Computed values

wurtzite AlN [P63mc], Be on Al's site next to Sc on Al's site, charge +1, spin 1, about C1 symmetry, nucleus: N with 3 Al at 1.89 Å, with the most spin by r2SCAN on HSE06 geometries (remark: in a test radical the isotropic part was over 25% off the all-electron value) → ¹⁴N isotropic hyperfine coupling constant 21.1 MHz, axial part b of the ¹⁴N hyperfine interaction (A∥ = a_iso + 2b) 17.1 MHz
hexagonal BN, complex of Be substituting for B and Be substituting for B, at the measured lattice, charge -1, spin 1/2, about C2 symmetry, nucleus: N with 2 B at 1.41 Å and 1 Be at 1.56 Å, 2.59 Å from the atom with the most spin, mean of 2 alike by DD-PBE0 on HSE06 geometries → ¹⁴N isotropic hyperfine coupling constant 6.18 MHz, axial part b of the ¹⁴N hyperfine interaction (A∥ = a_iso + 2b) 2.57 MHz, quadrupolar coupling constant CQ for nitrogen-14 -1.87 MHz, local spin population from Voronoi analysis 0.042 electrons
wurtzite GaN [P63mc], Al on Ga's site next to Be on Ga's site, charge 0, spin 1/2, about Cs symmetry, nucleus: N with 4 Ga at 1.95 Å, 2.99 Å from the atom with the most spin, mean of 2 alike by r2SCAN on HSE06 geometries (remark: in a test radical the isotropic part was over 25% off the all-electron value) → ¹⁴N isotropic hyperfine coupling constant 4.60 MHz, axial part b of the ¹⁴N hyperfine interaction (A∥ = a_iso + 2b) 2.79 MHz
orthorhombic Si2N2O [Cmc21, No. 36], complex of O on the N site and N on the O site, charge +1, spin 1/2, about C1 symmetry, nucleus: N with 3 Si at 1.69 to 1.74 Å, 2.78 Å from the atom with the most spin by DD-PBE0 on HSE06 geometries → ¹⁴N isotropic hyperfine coupling constant 1.39 MHz, axial part b of the ¹⁴N hyperfine interaction (A∥ = a_iso + 2b) 1.73 MHz, quadrupolar coupling constant CQ for nitrogen-14 -2.12 MHz, local spin population from Voronoi analysis 0.026 electrons
beta-Si3N4 [P63/m, No. 176], complex of Ge substituting for Si and B substituting for Si, charge 0, spin 1/2, about Cs symmetry, nucleus: N with 1 B at 1.69 Å, 1 Si at 1.81 Å and 1 Ge at 1.89 Å, with the most spin by DD-PBE0 on HSE06 geometries → ¹⁴N isotropic hyperfine coupling constant 32.3 MHz, axial part b of the ¹⁴N hyperfine interaction (A∥ = a_iso + 2b) 37.3 MHz, quadrupolar coupling constant CQ for nitrogen-14 2.98 MHz, local spin population from Voronoi analysis 0.751 electrons